{"formula": "Zn-substituted BAs (F-43m, B-site dopant fraction 6.25%, dopant concentration 2.3×10²¹ cm⁻³)", "case": "neutral dopants in a periodic supercell, undoped r2SCAN lattice parameters, without SOC", "xc": "HSE06 on r2SCAN geometries", "remark": "not checked against measurements", "shift on doping of the lowest level into which the valence band edge splits [eV]": -1.291, "spectral weight of the lowest level into which the valence band edge splits [%]": 14, "shift on doping of the second-lowest level into which the valence band edge splits [eV]": 0.474, "spectral weight of the second-lowest level into which the valence band edge splits [%]": 82}
{"formula": "SiGe (F-43m) with Tl on 1.56% of the Si sites (3.7×10²⁰ cm⁻³)", "case": "ordered alloy, periodic array of neutral dopants, at the undoped r2SCAN lattice, no spin-orbit coupling", "xc": "TASK on r2SCAN geometries", "remark": "not checked against measurements", "shift on doping of the lowest level into which the valence band edge splits [eV]": -0.454, "spectral weight of the lowest level into which the valence band edge splits [%]": 18, "shift on doping of the second-lowest level into which the valence band edge splits [eV]": 0.159, "spectral weight of the second-lowest level into which the valence band edge splits [%]": 81}
{"formula": "4H-SiC (P63mc) with Cd on 6.25% of the Si sites (3.0×10²¹ cm⁻³)", "case": "periodic array of neutral dopants, site beside 4 C (hexagonal), at the undoped r2SCAN lattice, site symmetry 3m, no spin-orbit coupling", "xc": "TASK on r2SCAN geometries", "remark": "not checked against measurements; another form is close in energy, and other methods may prefer it; the valence band edge is ill-defined", "shift on doping of the lowest level into which the valence band edge splits (majority spin) [eV]": -0.247, "spectral weight of the lowest level into which the valence band edge splits (majority spin) [%]": 67, "shift on doping of the second-lowest level into which the valence band edge splits (majority spin) [eV]": 0.966, "spectral weight of the second-lowest level into which the valence band edge splits (majority spin) [%]": 21}
{"formula": "BN in the cubic F-43m structure with 6.25% of the N atoms replaced by C (5.3×10²¹ cm⁻³)", "case": "periodic dopants in charge state q = 0, undoped lattice parameters from r2SCAN, w/o SOC", "xc": "HSE06 on r2SCAN geometries", "remark": "not checked against measurements", "shift on doping of the lowest level into which the valence band edge splits [eV]": -1.257, "spectral weight of the lowest level into which the valence band edge splits [%]": 15, "shift on doping of the second-lowest level into which the valence band edge splits [eV]": 0.747, "spectral weight of the second-lowest level into which the valence band edge splits [%]": 83}
{"formula": "ZnSe (F-43m) with Sb on 3.12% of the Se sites (6.9×10²⁰ cm⁻³)", "case": "periodic array of neutral dopants, at the undoped r2SCAN lattice, site symmetry -43m, no spin-orbit coupling", "xc": "TASK on r2SCAN geometries", "remark": "not checked against measurements; another form is close in energy, and other methods may prefer it; its carriers are neither clearly free nor bound; the valence band edge is ill-defined", "shift on doping of the lowest level into which the valence band edge splits (minority spin) [eV]": -0.221, "spectral weight of the lowest level into which the valence band edge splits (minority spin) [%]": 56, "shift on doping of the second-lowest level into which the valence band edge splits (minority spin) [eV]": 0.525, "spectral weight of the second-lowest level into which the valence band edge splits (minority spin) [%]": 43}
{"formula": "heavily C-doped InAlP2 (P-4m2) with 3.12% substitution on the In sublattice (3.4×10²⁰ cm⁻³)", "case": "ordered-alloy crystal, periodically repeated neutral dopant, fixed undoped r2SCAN cell, mirror-only (m) site, no spin–orbit coupling", "xc": "LAK on r2SCAN geometries", "remark": "not checked against measurements; another form is close in energy, and other methods may prefer it", "shift on doping of the lowest level into which the valence band edge splits (minority spin) [eV]": -0.102, "spectral weight of the lowest level into which the valence band edge splits (minority spin) [%]": 21, "shift on doping of the second-lowest level into which the valence band edge splits (minority spin) [eV]": 0.003, "spectral weight of the second-lowest level into which the valence band edge splits (minority spin) [%]": 47, "shift on doping of the third-lowest level into which the valence band edge splits (minority spin) [eV]": 0.145, "spectral weight of the third-lowest level into which the valence band edge splits (minority spin) [%]": 24}
{"formula": "F-43m AlP host with germanium incorporated at 3.12% of the phosphorus lattice positions (7.6×10²⁰ cm⁻³)", "case": "neutral dopants in a periodic supercell, lattice constants fixed at the undoped r2SCAN values, -43m site symmetry, without SOC", "xc": "TASK on r2SCAN geometries", "remark": "not checked against measurements; another form is close in energy, and other methods may prefer it; its carriers are neither clearly free nor bound; the valence band edge is ill-defined", "shift on doping of the lowest level into which the valence band edge splits (minority spin) [eV]": -0.231, "spectral weight of the lowest level into which the valence band edge splits (minority spin) [%]": 52, "shift on doping of the second-lowest level into which the valence band edge splits (minority spin) [eV]": 0.474, "spectral weight of the second-lowest level into which the valence band edge splits (minority spin) [%]": 47}
{"formula": "ZnO (P63mc) with Ti on 6.25% of the Zn sites (2.6×10²¹ cm⁻³)", "case": "periodic array of neutral dopants, at the undoped r2SCAN lattice, site symmetry m, no spin-orbit coupling", "xc": "LAK on r2SCAN geometries", "remark": "not checked against measurements; another form is close in energy, and other methods may prefer it", "shift on doping of the lowest level into which the valence band edge splits (majority spin) [eV]": -0.594, "spectral weight of the lowest level into which the valence band edge splits (majority spin) [%]": 8, "shift on doping of the second-lowest level into which the valence band edge splits (majority spin) [eV]": -0.023, "spectral weight of the second-lowest level into which the valence band edge splits (majority spin) [%]": 73}
{"formula": "WSe2 (2H polytype, P63/mmc) containing 6.7×10²⁰ Ru atoms per cm³ on 4.17% of its W lattice sites", "case": "bulk, neutral dopants in a periodic supercell, pristine r2SCAN+rVV10 lattice constants, C2v site symmetry, SOC neglected", "xc": "r2SCAN on r2SCAN+rVV10 geometries", "remark": "not checked against measurements; another form is close in energy, and other methods may prefer it", "shift on doping of the lowest level into which the valence band edge splits [eV]": -0.102, "spectral weight of the lowest level into which the valence band edge splits [%]": 82, "shift on doping of the second-lowest level into which the valence band edge splits [eV]": 0.321, "spectral weight of the second-lowest level into which the valence band edge splits [%]": 12}
{"formula": "F-43m InP with [Sn_P] = 1.2×10²¹ cm⁻³ (6.25% of P sites)", "case": "ordered neutral dopants, r2SCAN+rVV10 lattice parameters of the pristine host, spin-orbit coupling neglected", "xc": "TASK on r2SCAN geometries", "remark": "not checked against measurements; its carriers are neither clearly free nor bound; the valence band edge is ill-defined", "shift on doping of the lowest level into which the valence band edge splits [eV]": -0.514, "spectral weight of the lowest level into which the valence band edge splits [%]": 29, "shift on doping of the second-lowest level into which the valence band edge splits [eV]": 0.477, "spectral weight of the second-lowest level into which the valence band edge splits [%]": 67}
{"formula": "3C-SiC crystal (F-43m) with 1.5×10²¹ manganese atoms per cubic centimeter incorporated on 3.12% of its carbon sites", "case": "periodic neutral doping, host r2SCAN lattice, single mirror plane at the site, without spin-orbit coupling", "xc": "HSE06 on r2SCAN geometries", "remark": "not checked against measurements; another form is close in energy, and other methods may prefer it", "shift on doping of the lowest level into which the valence band edge splits (minority spin) [eV]": -0.368, "spectral weight of the lowest level into which the valence band edge splits (minority spin) [%]": 33, "shift on doping of the second-lowest level into which the valence band edge splits (minority spin) [eV]": -0.286, "spectral weight of the second-lowest level into which the valence band edge splits (minority spin) [%]": 25, "shift on doping of the third-lowest level into which the valence band edge splits (minority spin) [eV]": 0.346, "spectral weight of the third-lowest level into which the valence band edge splits (minority spin) [%]": 15}
{"formula": "Zn2SnO4 (P4122):Al_Zn 12.5%, 3.1×10²¹ cm⁻³", "case": "periodic supercell, dopant charge state q = 0, site next to 6 O, undoped r2SCAN cell parameters, SOC not included", "xc": "TASK on r2SCAN geometries", "remark": "not checked against measurements; the valence band edge is ill-defined", "shift on doping of the lowest level into which the valence band edge splits [eV]": -1.683, "spectral weight of the lowest level into which the valence band edge splits [%]": 8, "shift on doping of the second-lowest level into which the valence band edge splits [eV]": -0.111, "spectral weight of the second-lowest level into which the valence band edge splits [%]": 47, "shift on doping of the third-lowest level into which the valence band edge splits [eV]": 0.071, "spectral weight of the third-lowest level into which the valence band edge splits [%]": 26}
{"formula": "F-43m BP host with magnesium incorporated at 1.56% of the boron lattice positions (6.7×10²⁰ cm⁻³)", "case": "periodic dopants in charge state q = 0, undoped lattice parameters from r2SCAN, w/o SOC", "xc": "r2SCAN meta-GGA", "remark": "not checked against measurements; its carriers are neither clearly free nor bound; the valence band edge is ill-defined", "shift on doping of the lowest level into which the valence band edge splits [eV]": -0.421, "spectral weight of the lowest level into which the valence band edge splits [%]": 33, "shift on doping of the second-lowest level into which the valence band edge splits [eV]": 0.264, "spectral weight of the second-lowest level into which the valence band edge splits [%]": 64}
{"formula": "SrTiO3 in the cubic Pm-3m structure with 12.5% of the Ti atoms replaced by Ta (2.1×10²¹ cm⁻³)", "case": "periodic dopants in charge state q = 0, undoped lattice parameters from r2SCAN, w/o SOC", "xc": "LAK on r2SCAN geometries", "remark": "not checked against measurements; forms that distort the whole host were lower", "shift on doping of the lowest level into which the valence band edge splits [eV]": -0.329, "spectral weight of the lowest level into which the valence band edge splits [%]": 28, "shift on doping of the second-lowest level into which the valence band edge splits [eV]": -0.126, "spectral weight of the second-lowest level into which the valence band edge splits [%]": 72}
{"formula": "1.56 at.% O-substituted Si (Fd-3m, impurity density 7.7×10²⁰ cm⁻³)", "case": "non-SOC calculation, ordered array of charge-neutral dopants, local symmetry C_2v, undoped lattice constants from r2SCAN", "xc": "HSE06 on r2SCAN geometries", "remark": "not checked against measurements", "shift on doping of the lowest level into which the valence band edge splits [eV]": -0.148, "spectral weight of the lowest level into which the valence band edge splits [%]": 53, "shift on doping of the second-lowest level into which the valence band edge splits [eV]": 0.045, "spectral weight of the second-lowest level into which the valence band edge splits [%]": 30, "shift on doping of the third-lowest level into which the valence band edge splits [eV]": 1.072, "spectral weight of the third-lowest level into which the valence band edge splits [%]": 7}
{"formula": "F-43m BP host with cadmium incorporated at 1.56% of the boron lattice positions (6.7×10²⁰ cm⁻³)", "case": "periodic dopants in charge state q = 0, undoped lattice parameters from r2SCAN, w/o SOC", "xc": "LAK on r2SCAN geometries", "remark": "not checked against measurements; its carriers are neither clearly free nor bound; the valence band edge is ill-defined", "shift on doping of the lowest level into which the valence band edge splits [eV]": -0.339, "spectral weight of the lowest level into which the valence band edge splits [%]": 52, "shift on doping of the second-lowest level into which the valence band edge splits [eV]": 0.452, "spectral weight of the second-lowest level into which the valence band edge splits [%]": 45}
{"formula": "F-43m SiGe host with oxygen incorporated at 3.12% of the germanium lattice positions (7.3×10²⁰ cm⁻³)", "case": "ordered alloy, periodic array of neutral dopants, at the undoped r2SCAN lattice, site symmetry mm2, no spin-orbit coupling", "xc": "TASK on r2SCAN geometries", "remark": "not checked against measurements", "shift on doping of the lowest level into which the valence band edge splits [eV]": -0.258, "spectral weight of the lowest level into which the valence band edge splits [%]": 19, "shift on doping of the second-lowest level into which the valence band edge splits [eV]": -0.186, "spectral weight of the second-lowest level into which the valence band edge splits [%]": 29, "shift on doping of the third-lowest level into which the valence band edge splits [eV]": 0.033, "spectral weight of the third-lowest level into which the valence band edge splits [%]": 30}
{"formula": "hexagonal SiC (4H, P6₃mc) containing 7.6×10²⁰ Tl atoms/cm³ in place of 1.56% of the Si atoms", "case": "ordered array of neutral impurities on hexagonal (h) sites, 4 nearest-neighbor C, pure host's r2SCAN lattice, local symmetry 3m, spin-orbit coupling neglected", "xc": "HSE06 on r2SCAN geometries", "remark": "not checked against measurements; another form is close in energy, and other methods may prefer it; the valence band edge is ill-defined", "shift on doping of the lowest level into which the valence band edge splits (majority spin) [eV]": -0.238, "spectral weight of the lowest level into which the valence band edge splits (majority spin) [%]": 29, "shift on doping of the second-lowest level into which the valence band edge splits (majority spin) [eV]": 0.100, "spectral weight of the second-lowest level into which the valence band edge splits (majority spin) [%]": 67}
{"formula": "2H-MoS2 (P63/mmc) with Hf on 4.17% of the Mo sites (7.7×10²⁰ cm⁻³)", "case": "bulk layered crystal, periodic array of neutral dopants, at the undoped r2SCAN+rVV10 lattice, no spin-orbit coupling", "xc": "r2SCAN on r2SCAN+rVV10 geometries", "remark": "not checked against measurements; its carriers just fill a band of the ordered array, and might be free in a random alloy", "shift on doping of the lowest level into which the valence band edge splits [eV]": -0.699, "spectral weight of the lowest level into which the valence band edge splits [%]": 9, "shift on doping of the second-lowest level into which the valence band edge splits [eV]": 0.117, "spectral weight of the second-lowest level into which the valence band edge splits [%]": 88}
{"formula": "F-43m CdTe host with antimony incorporated at 6.25% of the tellurium lattice positions (9.0×10²⁰ cm⁻³)", "case": "ordered neutral dopants, r2SCAN+rVV10 lattice parameters of the pristine host, spin-orbit coupling neglected", "xc": "LAK on r2SCAN geometries", "remark": "not checked against measurements", "shift on doping of the lowest level into which the valence band edge splits [eV]": -0.415, "spectral weight of the lowest level into which the valence band edge splits [%]": 17, "shift on doping of the second-lowest level into which the valence band edge splits [eV]": 0.238, "spectral weight of the second-lowest level into which the valence band edge splits [%]": 82}
{"formula": "SiGe (F-43m) with Zn on 1.56% of the Ge sites (3.7×10²⁰ cm⁻³)", "case": "ordered alloy, periodic array of neutral dopants, at the undoped r2SCAN lattice, no spin-orbit coupling", "xc": "LAK on r2SCAN geometries", "remark": "not checked against measurements", "shift on doping of the lowest level into which the valence band edge splits [eV]": -0.364, "spectral weight of the lowest level into which the valence band edge splits [%]": 21, "shift on doping of the second-lowest level into which the valence band edge splits [eV]": 0.189, "spectral weight of the second-lowest level into which the valence band edge splits [%]": 78}
{"formula": "P63mc 4H-SiC with 2.78% V occupancy of the C sublattice (1.3×10²¹ cm⁻³)", "case": "neutral charge state, periodic dopant images, hexagonal site coordinated by 4 Si, cell held at the pristine r2SCAN lattice, point symmetry m (Cs), SOC neglected", "xc": "TASK on r2SCAN geometries", "remark": "not checked against measurements; another form is close in energy, and other methods may prefer it", "shift on doping of the lowest level into which the valence band edge splits (majority spin) [eV]": -0.155, "spectral weight of the lowest level into which the valence band edge splits (majority spin) [%]": 41, "shift on doping of the second-lowest level into which the valence band edge splits (majority spin) [eV]": -0.112, "spectral weight of the second-lowest level into which the valence band edge splits (majority spin) [%]": 41}
{"formula": "Mn-substituted ZnO (P63mc, Zn-site dopant fraction 6.25%, dopant concentration 2.6×10²¹ cm⁻³)", "case": "periodic dopants in charge state q = 0, undoped lattice parameters from r2SCAN, w/o SOC", "xc": "LAK on r2SCAN geometries", "remark": "not checked against measurements; the valence band edge is ill-defined", "shift on doping of the lowest level into which the valence band edge splits (majority spin) [eV]": -0.117, "spectral weight of the lowest level into which the valence band edge splits (majority spin) [%]": 69, "shift on doping of the second-lowest level into which the valence band edge splits (majority spin) [eV]": 1.119, "spectral weight of the second-lowest level into which the valence band edge splits (majority spin) [%]": 22}
{"formula": "InGaZnO4 (R3m) with Sb on 25% of the Zn sites (3.1×10²¹ cm⁻³)", "case": "crystal with Ga and Zn in separate layers, periodic array of neutral dopants, at the undoped r2SCAN lattice, site symmetry 1, no spin-orbit coupling", "xc": "HSE06 on r2SCAN geometries", "remark": "not checked against measurements; the host is distorted throughout the cell; another form is close in energy, and other methods may prefer it; the valence band edge is ill-defined", "shift on doping of the lowest level into which the valence band edge splits [eV]": -0.381, "spectral weight of the lowest level into which the valence band edge splits [%]": 13, "shift on doping of the second-lowest level into which the valence band edge splits [eV]": -0.041, "spectral weight of the second-lowest level into which the valence band edge splits [%]": 11, "shift on doping of the third-lowest level into which the valence band edge splits [eV]": 0.771, "spectral weight of the third-lowest level into which the valence band edge splits [%]": 8}